First-principles data

With Boltzmann equation in r2SCAN+rVV10, we obtain for TeSeBr (space group No. 2) (remark: without scattering by electrons) a κL anisotropy (max/min) at 300 K from the r²SCAN phonon BTE of 6.64, a smallest eigenvalue of the κL tensor at 300 K (r2SCAN-BTE) of 0.34 W/mK and an isotropic average of the lattice thermal conductivity tensor at 300 K (Boltzmann transport, r2SCAN meta-GGA) of 0.99 W/mK.

With DFT-r2SCAN, we obtain for Ti3Ge (space group No. 82) a ρ of 5.36 g/cc, a decomposition energy (negative if stable) of 16 meV/atom, a cohesion energy of 4.97 eV atom⁻¹ and a density of states at the Fermi energy of 0.82 per eV per atom.

With DFT-r2SCAN, we obtain for Zr2Hf2O (space group No. 123) a formation energy per atom of -1.17 eV atom⁻¹.

With r2SCAN, from the optical spectrum, we obtain for In3Se4 (space group R-3m) an intraband plasma frequency of 3.34 eV.

Calculations on HgTeSe2 (space group No. 12) with HSE06+D3 yield a V/N of 25.9 Å3/atom.

Calculations on Mg2VO3 (space group I4/mmm) (temperature: 300) with r2SCAN+U yield a r2SCAN+U BTE 4ph share of heat-carrying phonon scattering at T = 300 K of 8.1 % and a MFP above which phonons contribute half of κL at 300 K from the Boltzmann transport equation with r²SCAN+U of 38.3 nm.

With r2SCAN+D4, we obtain for TiTeSe (space group No. 12) a V/N of 25.2 Å3/atom.

With DFT-r2SCAN, we obtain for a (411)-oriented surface of Os3Si7 (space group No. 229) a surface energy of 1.54 J/m2.

Calculations on SnRb2P2 (space group No. 72) with strained cells' stresses (r2SCAN+rVV10) yield a longitudinal (P-wave) modulus fed into AMSET of 35 GPa.

Calculations on a (21-30)-oriented surface of Sn6PdBa2 (space group No. 164) with DFT-r2SCAN yield a surface energy of 0.42 J/m2.

With DFT-r2SCAN, we obtain for Mn2FeB2 (space group P4/mbm) a bulk modulus K of 220 GPa.

Calculations on BaCa2UN4 (space group Fmm2) with DFT-r2SCAN yield a magnetization M of 0.00 Bohr magnetons per atom.